DFT results

Compound, Space group, Method, Net magnetic moment [μB/atom]
Fe3PtB2, Fmm2, HISS, 1.45